Relaxed structures from a DFT study of Pd at the Σ9 (221)[1-10] symmetric tilt grain boundary in bcc Mo

They can include metastable forms and reference structures, such as a clean host or a free molecule. Learned potentials proposed many of the starting structures, and made any amorphous part.

A periodic cell (143 Mo and 1 Pd atoms), relaxed in r2SCAN with the first 21 atoms held:
144
Lattice="6.6838 6.6838 0 -6.6838 6.6838 0 0 0 25.7116" pbc="T T T"
Mo -2.228 5.874 0.525
Mo 2.228 5.874 0.525
Mo 0 12.558 0.525
Mo 0 4.36 0.55
Mo -2.228 11.044 0.55
Mo 2.228 11.044 0.55
Mo -2.228 2.847 0.97
Mo 2.228 2.847 0.97
Mo 0 9.531 0.97
Mo 0 1.44 1.784
Mo -2.228 8.124 1.784
Mo 2.228 8.124 1.784
Mo -2.228 5.255 23.908
Mo 2.228 5.255 23.908
Mo 0 11.939 23.908
Mo -4.456 6.87 24.622
Mo 0 6.87 24.622
Mo 4.456 6.87 24.622
Mo 0 1.664 24.924
Mo -2.228 8.348 24.924
Mo 2.228 8.348 24.924
Mo -4.455 6.612 2.28
Mo 0 6.613 2.28
Mo 4.455 6.613 2.28
Mo -2.227 5.048 2.84
Mo 2.228 5.049 2.841
Mo 0 11.733 2.841
Mo -2.226 10.284 3.25
Mo 2.227 10.284 3.25
Mo 0.001 3.6 3.254
Mo -4.456 8.805 3.808
Mo 0 8.803 3.808
Mo 4.456 8.804 3.808
Mo 0 0.65 4.367
Mo -2.229 7.334 4.37
Mo 2.228 7.334 4.37
Mo -4.456 5.833 4.88
Mo 0 5.831 4.879
Mo 4.457 5.833 4.88
Mo -2.232 4.341 5.395
Mo 2.231 4.34 5.395
Mo -0.001 11.021 5.394
Mo 0 2.859 5.927
Mo -2.23 9.54 5.923
Mo 2.23 9.541 5.923
Mo -4.46 8.058 6.445
Mo 0 8.053 6.446
Mo 4.459 8.059 6.445
Mo -2.233 6.564 6.98
Mo 2.234 6.564 6.98
Mo 0 13.252 6.973
Mo -4.464 5.083 7.512
Mo 0.001 5.081 7.504
Mo 4.467 5.083 7.512
Mo -2.239 3.595 8.03
Mo 2.239 3.594 8.03
Mo 0 10.27 8.018
Mo 0 2.122 8.537
Mo -2.236 8.794 8.527
Mo 2.236 8.794 8.527
Mo -4.461 7.301 9.094
Mo 0.001 7.274 9.063
Mo 4.462 7.301 9.094
Mo -2.244 5.816 9.599
Mo 2.244 5.816 9.599
Mo 0 12.526 9.595
Mo 0.001 4.347 10.172
Mo -2.181 11.033 10.18
Mo 2.18 11.033 10.181
Mo -2.244 2.866 10.642
Mo 2.244 2.865 10.643
Mo 0 9.478 10.584
Mo 0.001 1.476 11.041
Mo -2.21 8.123 11.046
Mo 2.213 8.125 11.046
Mo -4.446 6.511 11.796
Mo 0 6.485 11.767
Mo 4.448 6.515 11.793
Mo -2.258 5.033 12.083
Mo 2.26 5.033 12.083
Pd -0.002 11.558 12.119
Mo -0.001 0.781 13.33
Mo -2.228 2.325 13.406
Mo 2.227 2.325 13.406
Mo -2.222 7.481 13.373
Mo 2.221 7.479 13.373
Mo -0.001 8.983 13.36
Mo -0.002 3.825 13.807
Mo -2.227 10.5 13.817
Mo 2.224 10.5 13.818
Mo -2.234 5.233 14.649
Mo -0.001 11.917 14.648
Mo 2.231 5.233 14.65
Mo -4.461 6.74 15.127
Mo 4.46 6.741 15.127
Mo -0.001 6.76 15.133
Mo -0.001 1.614 15.652
Mo -2.228 8.318 15.686
Mo 2.226 8.318 15.685
Mo -2.226 3.068 16.097
Mo 2.224 3.068 16.097
Mo -0.001 9.769 16.102
Mo -0.001 4.548 16.654
Mo -4.458 4.557 16.657
Mo 4.457 4.557 16.658
Mo -2.228 6.026 17.221
Mo 2.225 6.026 17.221
Mo -0.002 12.725 17.231
Mo -4.459 7.53 17.724
Mo 0 7.529 17.73
Mo 4.457 7.53 17.724
Mo -0.002 2.341 18.24
Mo -2.23 9.022 18.243
Mo 2.227 9.023 18.243
Mo -2.229 3.823 18.772
Mo 2.227 3.822 18.772
Mo -0.001 10.509 18.772
Mo -4.457 5.308 19.297
Mo -0.002 5.307 19.294
Mo 4.454 5.307 19.297
Mo -0.001 0.114 19.828
Mo -2.23 6.8 19.83
Mo 2.228 6.799 19.83
Mo -4.455 8.282 20.354
Mo 0 8.282 20.353
Mo 4.455 8.282 20.353
Mo -0.001 3.09 20.864
Mo -2.229 9.776 20.867
Mo 2.227 9.776 20.867
Mo -2.228 4.568 21.388
Mo 2.226 4.568 21.388
Mo -0.001 11.252 21.39
Mo -4.457 6.067 21.933
Mo -0.001 6.066 21.932
Mo 4.455 6.067 21.933
Mo -0.001 0.862 22.447
Mo -2.229 7.544 22.447
Mo 2.227 7.545 22.446
Mo -2.229 2.341 23.007
Mo 2.227 2.342 23.007
Mo -0.001 9.025 23.008
Mo -0.001 3.826 23.495
Mo -2.229 10.51 23.493
Mo 2.228 10.511 23.494

A periodic cell (143 Mo and 1 Pd atoms), relaxed in r2SCAN with the first 21 atoms held:
144
Lattice="6.6838 6.6838 0 -6.6838 6.6838 0 0 0 25.7116" pbc="T T T"
Mo -2.228 5.874 0.525
Mo 2.228 5.874 0.525
Mo 0 12.558 0.525
Mo 0 4.36 0.55
Mo -2.228 11.044 0.55
Mo 2.228 11.044 0.55
Mo -2.228 2.847 0.97
Mo 2.228 2.847 0.97
Mo 0 9.531 0.97
Mo 0 1.44 1.784
Mo -2.228 8.124 1.784
Mo 2.228 8.124 1.784
Mo -2.228 5.255 23.908
Mo 2.228 5.255 23.908
Mo 0 11.939 23.908
Mo -4.456 6.87 24.622
Mo 0 6.87 24.622
Mo 4.456 6.87 24.622
Mo 0 1.664 24.924
Mo -2.228 8.348 24.924
Mo 2.228 8.348 24.924
Mo -4.455 6.612 2.279
Mo 0 6.612 2.278
Mo 4.457 6.611 2.278
Mo -2.228 5.047 2.839
Mo 2.228 5.047 2.838
Mo 0 11.731 2.839
Mo -2.227 10.282 3.249
Mo 2.228 10.283 3.248
Mo 0 3.599 3.25
Mo -4.456 8.801 3.808
Mo 0 8.801 3.808
Mo 4.457 8.801 3.807
Mo 0 0.647 4.369
Mo -2.228 7.332 4.368
Mo 2.228 7.332 4.367
Mo -4.456 5.829 4.878
Mo 0.001 5.828 4.879
Mo 4.456 5.829 4.879
Mo -2.229 4.337 5.39
Mo 2.228 4.337 5.391
Mo 0 11.021 5.39
Mo -0.001 2.853 5.922
Mo -2.226 9.537 5.922
Mo 2.229 9.535 5.925
Mo -4.456 8.057 6.443
Mo -0.001 8.052 6.44
Mo 4.457 8.052 6.44
Mo -2.228 6.561 6.975
Mo 2.228 6.56 6.978
Mo 0.002 13.245 6.975
Mo -4.454 5.083 7.506
Mo 0.001 5.079 7.501
Mo 4.457 5.079 7.501
Mo -2.229 3.587 8.023
Mo 2.228 3.589 8.02
Mo 0.003 10.271 8.022
Mo -0.004 2.11 8.533
Mo -2.223 8.794 8.533
Mo 2.229 8.803 8.515
Mo -4.455 7.293 9.076
Mo -0.005 7.29 9.075
Mo 4.463 7.29 9.076
Mo -2.22 5.818 9.599
Mo 2.228 5.828 9.593
Mo -0.006 12.501 9.598
Mo 0.003 4.345 10.165
Mo -2.228 11.029 10.163
Mo 2.229 11.029 10.175
Mo 2.229 2.845 10.628
Mo -2.242 2.846 10.653
Mo 0.015 9.529 10.653
Mo 0.002 1.428 11.043
Mo -2.225 8.11 11.043
Mo 2.231 8.091 10.983
Mo -4.455 6.501 11.753
Mo 0.045 6.501 11.786
Mo 4.413 6.504 11.785
Mo -2.204 5.038 12.083
Mo 2.231 4.987 12.098
Mo -0.021 11.722 12.081
Mo -0.009 0.806 13.376
Mo -2.172 2.331 13.405
Mo 2.228 2.314 13.406
Mo -2.218 7.491 13.377
Pd 2.228 7.456 13.36
Mo -0.056 9.017 13.404
Mo 0.004 3.837 13.825
Mo -2.233 10.519 13.827
Mo 2.227 10.461 13.846
Mo -2.229 5.237 14.655
Mo 2.225 5.197 14.651
Mo -0.002 11.922 14.654
Mo -4.456 6.747 15.131
Mo 0.05 6.764 15.113
Mo 4.405 6.764 15.113
Mo -0.002 1.623 15.697
Mo -2.229 8.307 15.698
Mo 2.226 8.331 15.704
Mo -2.235 3.067 16.105
Mo 2.227 3.06 16.125
Mo 0.005 9.752 16.105
Mo -4.457 4.563 16.66
Mo -0.005 4.562 16.66
Mo 4.458 4.562 16.659
Mo -2.22 6.031 17.218
Mo 2.226 6.036 17.224
Mo -0.01 12.715 17.218
Mo -4.457 7.528 17.733
Mo 0.003 7.529 17.725
Mo 4.451 7.529 17.724
Mo -0.003 2.339 18.249
Mo -2.228 9.024 18.25
Mo 2.227 9.03 18.264
Mo -2.23 3.824 18.776
Mo 2.227 3.826 18.771
Mo 0 10.508 18.777
Mo -4.457 5.311 19.293
Mo -0.004 5.308 19.299
Mo 4.457 5.308 19.299
Mo -0.004 0.118 19.831
Mo -2.226 6.802 19.832
Mo 2.227 6.798 19.83
Mo -4.456 8.282 20.358
Mo -0.001 8.282 20.357
Mo 4.457 8.283 20.357
Mo 0.001 3.094 20.87
Mo -2.231 9.778 20.87
Mo 2.227 9.775 20.871
Mo -2.23 4.569 21.39
Mo 2.227 4.57 21.389
Mo 0.001 11.252 21.39
Mo -4.457 6.068 21.932
Mo 0 6.068 21.936
Mo 4.455 6.068 21.936
Mo 0 0.861 22.449
Mo -2.229 7.545 22.449
Mo 2.228 7.547 22.447
Mo -2.227 2.342 23.008
Mo 2.227 2.342 23.013
Mo -0.001 9.027 23.009
Mo -0.002 3.827 23.495
Mo -2.229 10.511 23.495
Mo 2.227 10.511 23.495

A periodic cell (143 Mo and 1 Pd atoms), relaxed in r2SCAN with the first 21 atoms held:
144
Lattice="6.6838 6.6838 0 -6.6838 6.6838 0 0 0 25.7116" pbc="T T T"
Mo -2.228 5.874 0.525
Mo 2.228 5.874 0.525
Mo 0 12.558 0.525
Mo 0 4.36 0.55
Mo -2.228 11.044 0.55
Mo 2.228 11.044 0.55
Mo -2.228 2.847 0.97
Mo 2.228 2.847 0.97
Mo 0 9.531 0.97
Mo 0 1.44 1.784
Mo -2.228 8.124 1.784
Mo 2.228 8.124 1.784
Mo -2.228 5.255 23.908
Mo 2.228 5.255 23.908
Mo 0 11.939 23.908
Mo -4.456 6.87 24.622
Mo 0 6.87 24.622
Mo 4.456 6.87 24.622
Mo 0 1.664 24.924
Mo -2.228 8.348 24.924
Mo 2.228 8.348 24.924
Mo -4.455 6.593 2.281
Mo 0.001 6.593 2.274
Mo 4.456 6.593 2.275
Mo -2.229 5.022 2.835
Mo 2.228 5.018 2.834
Mo 0 11.706 2.835
Mo -0.002 3.574 3.256
Mo -2.228 10.257 3.256
Mo 2.227 10.258 3.252
Mo -4.456 8.765 3.808
Mo -0.001 8.767 3.807
Mo 4.458 8.768 3.806
Mo -0.002 0.606 4.369
Mo -2.227 7.29 4.369
Mo 2.227 7.289 4.368
Mo -4.456 5.786 4.884
Mo -0.002 5.782 4.878
Mo 4.457 5.782 4.878
Mo -2.233 4.286 5.389
Mo 2.227 4.286 5.39
Mo 0.003 10.971 5.39
Mo -0.001 2.796 5.925
Mo -2.228 9.48 5.925
Mo 2.228 9.487 5.907
Mo -4.457 7.989 6.446
Mo -0.004 7.989 6.442
Mo 4.459 7.989 6.442
Mo -2.222 6.489 6.987
Mo 2.227 6.49 6.967
Mo -0.007 13.174 6.987
Mo -4.456 5.017 7.515
Mo -0.012 5.006 7.499
Mo 4.468 5.005 7.5
Mo -2.232 3.507 8.039
Mo 2.228 3.492 8.014
Mo 0.004 10.191 8.039
Mo 2.228 8.743 8.443
Mo -0.018 2.028 8.527
Mo -2.211 8.713 8.527
Mo -4.456 7.192 9.093
Mo 0.029 7.205 9.093
Mo 4.425 7.205 9.094
Mo 2.227 5.651 9.532
Mo -2.214 5.736 9.613
Mo -0.015 12.421 9.613
Mo -0.009 4.244 10.195
Mo -2.218 10.929 10.197
Mo 2.228 10.911 10.18
Mo 2.227 2.74 10.606
Mo -2.244 2.732 10.669
Mo 0.013 9.416 10.668
Pd 2.225 7.837 10.872
Mo -0.015 1.362 11.002
Mo -2.215 8.047 11.003
Mo -4.453 6.421 11.837
Mo 2.229 4.908 12.006
Mo -2.246 4.915 12.071
Mo 0.023 11.6 12.071
Mo 0.006 6.302 12.226
Mo 4.454 6.303 12.224
Mo -0.006 0.877 13.348
Mo -2.212 7.562 13.347
Mo 2.232 7.712 13.29
Mo 2.231 2.396 13.421
Mo -2.21 2.453 13.5
Mo -0.01 9.138 13.499
Mo 0.002 3.917 13.865
Mo -2.227 10.602 13.863
Mo 2.231 10.627 13.867
Mo -2.217 5.363 14.632
Mo 2.23 5.399 14.556
Mo -0.008 12.047 14.632
Mo -4.453 6.824 15.139
Mo 0.017 6.839 15.136
Mo 4.445 6.838 15.135
Mo 0.012 1.695 15.691
Mo -2.237 8.379 15.69
Mo 2.23 8.373 15.677
Mo -2.222 3.155 16.115
Mo 2.23 3.159 16.088
Mo -0.001 9.839 16.115
Mo -4.455 4.629 16.672
Mo 0.014 4.633 16.655
Mo 4.445 4.633 16.656
Mo -2.224 6.1 17.225
Mo 2.229 6.099 17.212
Mo -0.002 12.785 17.225
Mo -4.454 7.593 17.738
Mo 0.004 7.596 17.732
Mo 4.454 7.597 17.732
Mo 0.004 2.398 18.25
Mo -2.23 9.082 18.25
Mo 2.229 9.084 18.255
Mo -2.222 3.879 18.78
Mo 2.229 3.877 18.776
Mo -0.004 10.563 18.78
Mo -4.456 5.359 19.301
Mo 0.003 5.356 19.296
Mo 4.454 5.356 19.297
Mo 0.001 0.162 19.835
Mo -2.228 6.845 19.836
Mo 2.229 6.843 19.832
Mo -4.455 8.323 20.359
Mo 0 8.319 20.359
Mo 4.458 8.319 20.359
Mo 0.002 3.127 20.873
Mo -2.228 9.811 20.873
Mo 2.228 9.811 20.87
Mo -2.227 4.598 21.387
Mo 2.228 4.599 21.387
Mo -0.001 11.281 21.387
Mo -4.456 6.09 21.937
Mo 0 6.092 21.937
Mo 4.456 6.092 21.937
Mo -2.228 7.564 22.45
Mo 2.228 7.566 22.45
Mo 0 0.881 22.451
Mo -2.228 2.359 23.009
Mo 2.228 2.357 23.011
Mo 0.001 9.043 23.01
Mo -0.001 3.837 23.494
Mo -2.229 10.521 23.494
Mo 2.228 10.521 23.494

A periodic cell (143 Mo and 1 Pd atoms), relaxed in r2SCAN with the first 21 atoms held:
144
Lattice="6.6838 6.6838 0 -6.6838 6.6838 0 0 0 25.7116" pbc="T T T"
Mo -2.228 5.874 0.525
Mo 2.228 5.874 0.525
Mo 0 12.558 0.525
Mo 0 4.36 0.55
Mo -2.228 11.044 0.55
Mo 2.228 11.044 0.55
Mo -2.228 2.847 0.97
Mo 2.228 2.847 0.97
Mo 0 9.531 0.97
Mo 0 1.44 1.784
Mo -2.228 8.124 1.784
Mo 2.228 8.124 1.784
Mo -2.228 5.255 23.908
Mo 2.228 5.255 23.908
Mo 0 11.939 23.908
Mo -4.456 6.87 24.622
Mo 0 6.87 24.622
Mo 4.456 6.87 24.622
Mo 0 1.664 24.924
Mo -2.228 8.348 24.924
Mo 2.228 8.348 24.924
Mo -4.457 6.63 2.282
Mo -0.001 6.631 2.282
Mo 4.455 6.632 2.281
Mo -2.23 5.072 2.846
Mo 2.229 5.074 2.846
Mo 0 11.758 2.847
Mo 0.001 3.624 3.246
Mo -2.229 10.308 3.247
Mo 2.229 10.307 3.249
Mo -4.458 8.835 3.808
Mo 0 8.835 3.81
Mo 4.457 8.835 3.808
Mo -0.001 0.691 4.368
Mo -2.228 7.373 4.367
Mo 2.227 7.372 4.367
Mo -4.457 5.874 4.883
Mo 0 5.871 4.881
Mo 4.457 5.874 4.882
Mo -2.226 4.387 5.393
Mo 2.225 4.387 5.393
Mo -0.001 11.069 5.39
Mo -0.001 2.907 5.929
Mo -2.229 9.592 5.925
Mo 2.228 9.593 5.925
Mo -4.455 8.116 6.447
Mo -0.001 8.114 6.448
Mo 4.451 8.116 6.447
Mo -2.228 6.627 6.975
Mo 2.227 6.627 6.974
Mo -0.001 13.312 6.979
Mo -4.46 5.145 7.5
Mo 0 5.145 7.502
Mo 4.462 5.146 7.501
Mo -2.23 3.662 8.027
Mo 2.229 3.663 8.027
Mo -0.001 10.35 8.024
Mo -0.001 2.191 8.555
Mo -2.229 8.873 8.556
Mo 2.227 8.872 8.556
Mo -4.454 7.383 9.073
Mo -0.001 7.382 9.074
Mo 4.453 7.382 9.074
Mo -2.226 5.886 9.58
Mo 2.225 5.885 9.581
Mo 0 12.595 9.585
Mo -2.221 11.11 10.142
Mo 2.219 11.111 10.14
Mo -0.002 4.414 10.162
Mo -2.227 2.944 10.689
Mo 2.223 2.944 10.69
Mo -0.001 9.653 10.694
Mo -0.001 1.51 11.127
Mo -2.218 8.199 11.091
Mo 2.217 8.199 11.091
Mo -4.452 6.635 11.686
Mo -0.001 6.626 11.702
Mo 4.449 6.634 11.687
Mo -2.242 5.124 12.099
Mo 2.238 5.125 12.1
Mo 0 11.824 12.145
Mo -2.23 10.447 12.993
Mo 2.228 10.447 12.994
Mo -2.223 2.29 13.399
Mo 2.222 2.287 13.398
Mo -2.22 7.442 13.424
Mo 2.217 7.444 13.423
Mo -0.001 8.966 13.43
Mo -0.002 0.743 13.459
Mo 0.001 3.788 13.736
Mo -2.259 5.138 14.671
Mo 2.263 5.138 14.671
Pd 0.001 11.611 14.682
Mo -4.478 6.641 15.046
Mo 4.478 6.639 15.044
Mo 0.001 6.638 15.091
Mo 0 1.594 15.723
Mo -2.227 8.251 15.727
Mo 2.226 8.251 15.727
Mo -2.241 3.003 16.117
Mo 2.242 3.003 16.118
Mo 0 9.582 16.21
Mo 0.001 4.495 16.638
Mo -2.186 11.166 16.622
Mo 2.188 11.165 16.622
Mo -2.247 5.966 17.2
Mo 2.247 5.965 17.2
Mo 0 12.665 17.21
Mo 0 7.437 17.744
Mo -4.466 7.463 17.709
Mo 4.467 7.463 17.709
Mo 0 2.288 18.246
Mo -2.242 8.956 18.265
Mo 2.242 8.956 18.265
Mo -2.234 3.766 18.764
Mo 2.236 3.766 18.764
Mo 0.001 10.443 18.777
Mo -4.463 5.256 19.282
Mo 0 5.255 19.29
Mo 4.461 5.255 19.282
Mo -0.001 0.066 19.83
Mo -2.234 6.748 19.825
Mo 2.234 6.748 19.825
Mo -4.462 8.238 20.351
Mo 0 8.235 20.353
Mo 4.463 8.238 20.352
Mo 0 3.056 20.863
Mo -2.23 9.739 20.865
Mo 2.23 9.739 20.865
Mo -2.233 4.533 21.383
Mo 2.232 4.534 21.383
Mo -0.001 11.217 21.382
Mo -4.457 6.04 21.933
Mo 0 6.037 21.933
Mo 4.457 6.04 21.933
Mo 0 0.838 22.443
Mo -2.229 7.52 22.439
Mo 2.229 7.521 22.44
Mo -2.228 2.325 23.007
Mo 2.228 2.325 23.008
Mo 0 9.006 23.008
Mo -0.001 3.816 23.489
Mo -2.227 10.498 23.493
Mo 2.225 10.499 23.493

A periodic cell (144 Mo and 1 Pd atoms), relaxed in r2SCAN with the first 21 atoms held:
145
Lattice="6.6838 6.6838 0 -6.6838 6.6838 0 0 0 25.7116" pbc="T T T"
Mo -2.228 5.874 0.525
Mo 2.228 5.874 0.525
Mo 0 12.558 0.525
Mo 0 4.36 0.55
Mo -2.228 11.044 0.55
Mo 2.228 11.044 0.55
Mo -2.228 2.847 0.97
Mo 2.228 2.847 0.97
Mo 0 9.531 0.97
Mo 0 1.44 1.784
Mo -2.228 8.124 1.784
Mo 2.228 8.124 1.784
Mo -2.228 5.255 23.908
Mo 2.228 5.255 23.908
Mo 0 11.939 23.908
Mo -4.456 6.87 24.622
Mo 0 6.87 24.622
Mo 4.456 6.87 24.622
Mo 0 1.664 24.924
Mo -2.228 8.348 24.924
Mo 2.228 8.348 24.924
Mo -4.456 6.608 2.257
Mo 0.001 6.606 2.257
Mo 4.456 6.607 2.255
Mo -2.228 5.038 2.823
Mo 2.228 5.038 2.823
Mo 0.001 11.721 2.822
Mo -0.002 3.594 3.233
Mo -2.227 10.277 3.227
Mo 2.231 10.278 3.233
Mo -4.456 8.792 3.785
Mo 0.002 8.792 3.784
Mo 4.457 8.792 3.78
Mo 0.001 0.636 4.34
Mo -2.228 7.32 4.34
Mo 2.228 7.321 4.34
Mo -4.455 5.813 4.847
Mo 0.001 5.814 4.847
Mo 4.457 5.817 4.842
Mo -2.228 4.325 5.362
Mo 2.223 4.321 5.355
Mo 0.005 11.004 5.355
Mo -0.008 2.837 5.887
Mo -2.227 9.518 5.881
Mo 2.237 9.521 5.887
Mo -4.462 8.032 6.404
Mo 0.007 8.032 6.404
Mo 4.456 8.043 6.407
Mo -2.227 6.536 6.933
Mo 2.229 6.546 6.933
Mo 0.001 13.23 6.933
Mo 4.458 5.08 7.414
Mo -4.46 5.051 7.462
Mo 0.008 5.05 7.462
Mo -2.227 3.568 7.988
Mo 2.21 3.555 7.961
Mo 0.02 10.239 7.961
Mo -2.227 8.761 8.45
Mo -0.004 2.082 8.5
Mo 2.233 8.766 8.499
Mo -4.469 7.257 9.023
Mo 0.015 7.257 9.023
Mo 4.456 7.301 9.035
Mo -2.227 5.731 9.523
Mo 2.223 5.802 9.559
Mo 0.007 12.486 9.559
Mo -2.227 11.059 9.864
Mo 0.017 4.307 10.136
Mo 2.213 10.99 10.135
Mo -2.228 2.815 10.613
Mo 2.22 2.818 10.568
Mo 0.008 9.502 10.568
Mo -2.226 7.857 10.903
Mo 0.02 1.411 11.032
Mo 2.211 8.095 11.033
Mo 4.457 6.478 11.703
Mo -4.434 6.461 11.76
Mo -0.02 6.461 11.761
Mo -2.227 4.98 12.066
Mo 2.216 5.03 12.077
Pd -2.227 10.072 12.138
Mo 0.014 11.715 12.077
Mo -0.017 0.798 13.376
Mo -2.228 2.309 13.412
Mo 2.246 7.482 13.376
Mo -2.228 7.559 13.365
Mo 2.184 2.328 13.478
Mo 0.044 9.012 13.478
Mo -0.006 3.839 13.886
Mo 2.231 10.521 13.886
Mo -2.227 10.648 14.45
Mo -2.228 5.275 14.638
Mo 2.195 5.283 14.726
Mo 0.031 11.968 14.727
Mo -4.452 6.791 15.151
Mo -0.004 6.794 15.152
Mo 4.455 6.811 15.181
Mo -0.011 1.651 15.718
Mo -2.228 8.328 15.749
Mo 2.238 8.335 15.718
Mo -2.229 3.11 16.135
Mo 2.178 3.086 16.194
Mo 0.049 9.77 16.195
Mo -4.44 4.58 16.701
Mo -0.017 4.58 16.701
Mo 4.455 4.612 16.837
Mo -2.229 6.051 17.246
Mo 2.213 6.067 17.28
Mo 0.013 12.751 17.28
Mo -4.456 7.553 17.771
Mo -0.001 7.553 17.771
Mo 4.455 7.574 17.787
Mo -0.017 2.361 18.288
Mo -2.229 9.034 18.307
Mo 2.243 9.045 18.289
Mo 2.214 3.842 18.827
Mo -2.228 3.854 18.811
Mo 0.013 10.525 18.828
Mo -4.454 5.325 19.331
Mo -0.005 5.324 19.331
Mo 4.455 5.334 19.356
Mo 0.004 0.138 19.873
Mo -2.228 6.815 19.865
Mo 2.223 6.822 19.872
Mo -4.458 8.298 20.385
Mo 0.003 8.298 20.386
Mo 4.456 8.301 20.394
Mo -0.006 3.109 20.901
Mo -2.229 9.79 20.907
Mo 2.233 9.793 20.901
Mo -2.229 4.583 21.411
Mo 2.224 4.58 21.418
Mo 0.002 11.264 21.418
Mo -4.455 6.08 21.96
Mo -0.002 6.08 21.96
Mo 4.455 6.083 21.966
Mo 0 0.872 22.466
Mo -2.229 7.555 22.464
Mo 2.226 7.556 22.466
Mo -2.228 2.354 23.038
Mo 2.227 2.352 23.033
Mo 0.001 9.036 23.032
Mo -0.002 3.833 23.511
Mo -2.228 10.514 23.513
Mo 2.228 10.516 23.512

A periodic cell (143 Mo and 1 Pd atoms), relaxed in r2SCAN with the first 21 atoms held:
144
Lattice="6.6838 6.6838 0 -6.6838 6.6838 0 0 0 25.7116" pbc="T T T"
Mo -2.228 5.874 0.525
Mo 2.228 5.874 0.525
Mo 0 12.558 0.525
Mo 0 4.36 0.55
Mo -2.228 11.044 0.55
Mo 2.228 11.044 0.55
Mo -2.228 2.847 0.97
Mo 2.228 2.847 0.97
Mo 0 9.531 0.97
Mo 0 1.44 1.784
Mo -2.228 8.124 1.784
Mo 2.228 8.124 1.784
Mo -2.228 5.255 23.908
Mo 2.228 5.255 23.908
Mo 0 11.939 23.908
Mo -4.456 6.87 24.622
Mo 0 6.87 24.622
Mo 4.456 6.87 24.622
Mo 0 1.664 24.924
Mo -2.228 8.348 24.924
Mo 2.228 8.348 24.924
Mo -4.456 6.613 2.28
Mo 0 6.613 2.281
Mo 4.456 6.613 2.28
Mo -2.229 5.049 2.84
Mo 2.228 5.049 2.84
Mo -0.001 11.733 2.84
Mo 0.001 3.601 3.251
Mo -2.228 10.284 3.251
Mo 2.228 10.285 3.251
Mo -4.455 8.804 3.808
Mo 0 8.805 3.809
Mo 4.455 8.804 3.808
Mo -0.001 0.65 4.37
Mo -2.229 7.335 4.37
Mo 2.227 7.335 4.37
Mo -4.456 5.833 4.88
Mo 0 5.834 4.879
Mo 4.455 5.833 4.88
Mo -2.229 4.342 5.394
Mo 2.228 4.343 5.395
Mo -0.001 11.025 5.396
Mo 0 2.859 5.921
Mo -2.228 9.542 5.924
Mo 2.228 9.541 5.924
Mo -4.456 8.06 6.445
Mo -0.001 8.06 6.445
Mo 4.455 8.06 6.445
Mo -2.227 6.569 6.981
Mo 2.226 6.569 6.981
Mo 0 13.255 6.979
Mo -4.455 5.088 7.504
Mo 0 5.087 7.503
Mo 4.457 5.088 7.504
Mo -2.229 3.594 8.019
Mo 2.229 3.594 8.019
Mo 0.001 10.279 8.018
Mo 0 2.118 8.537
Mo -2.226 8.804 8.542
Mo 2.225 8.804 8.542
Mo -4.451 7.306 9.083
Mo 0 7.308 9.087
Mo 4.45 7.306 9.082
Mo -2.227 5.828 9.597
Mo 2.226 5.828 9.597
Mo 0 12.513 9.595
Mo 0 4.344 10.145
Mo -2.227 11.037 10.158
Mo 2.226 11.036 10.159
Mo -2.228 2.866 10.646
Mo 2.227 2.866 10.647
Mo -0.001 9.553 10.659
Mo 0 1.442 11.052
Mo -2.234 8.122 11.079
Mo 2.236 8.122 11.078
Mo -4.437 6.522 11.757
Mo 0 6.486 11.757
Mo 4.437 6.523 11.756
Mo -2.214 5.019 12.084
Mo 2.214 5.019 12.085
Mo 0 11.75 12.069
Mo -0.001 9.051 13.342
Mo -0.001 0.812 13.382
Mo -2.236 2.297 13.412
Mo 2.231 2.297 13.413
Mo -2.164 7.46 13.404
Mo 2.162 7.46 13.404
Mo -2.224 10.5 13.8
Mo 2.217 10.5 13.801
Mo -0.001 3.862 13.879
Mo -2.277 5.185 14.646
Mo 2.274 5.184 14.647
Mo -0.003 11.909 14.648
Pd -0.001 6.773 15.042
Mo -4.447 6.731 15.133
Mo 4.443 6.731 15.134
Mo -0.002 1.607 15.699
Mo -2.278 8.335 15.697
Mo 2.275 8.335 15.697
Mo -2.223 3.063 16.125
Mo 2.22 3.063 16.124
Mo -0.001 9.704 16.072
Mo -0.003 4.514 16.646
Mo -4.466 4.549 16.66
Mo 4.463 4.548 16.661
Mo -2.197 6.033 17.199
Mo 2.192 6.033 17.199
Mo -0.003 12.686 17.22
Mo -4.46 7.517 17.734
Mo 4.457 7.517 17.735
Mo -0.002 7.535 17.751
Mo -2.227 9.015 18.248
Mo 2.223 9.014 18.249
Mo -0.001 2.318 18.254
Mo -2.23 3.817 18.769
Mo 2.227 3.817 18.77
Mo -0.001 10.502 18.772
Mo -4.449 5.302 19.287
Mo -0.002 5.299 19.295
Mo 4.444 5.302 19.288
Mo -0.001 0.104 19.837
Mo -2.229 6.79 19.826
Mo 2.226 6.79 19.826
Mo -4.458 8.274 20.356
Mo -0.001 8.275 20.358
Mo 4.457 8.274 20.356
Mo -0.002 3.089 20.867
Mo -2.229 9.769 20.867
Mo 2.226 9.77 20.867
Mo -2.229 4.563 21.389
Mo 2.227 4.564 21.389
Mo -0.002 11.245 21.385
Mo -4.456 6.062 21.935
Mo -0.001 6.064 21.929
Mo 4.454 6.061 21.935
Mo -0.001 0.857 22.448
Mo -2.229 7.543 22.444
Mo 2.227 7.542 22.445
Mo -2.23 2.339 23.01
Mo 2.228 2.339 23.01
Mo -0.001 9.024 23.015
Mo -0.001 3.825 23.495
Mo -2.229 10.509 23.494
Mo 2.227 10.509 23.494
